zincblende GaAs, (Ga_As–Hᵢ) defect complex, charge 0, spin 1/2, about Cs symmetry, nucleus: As with 4 Ga at 2.44 to 2.47 Å, 3.95 Å from the atom with the most spin, mean of 2 alike by DD-PBE0 on HSE06 geometries (remark: the isotropic part lacks core polarization) → ⁷⁵As isotropic hyperfine coupling constant a_iso 25.6 MHz, axial hyperfine interaction parameter b for ⁷⁵As (where A∥ = a + 2b) 13.9 MHz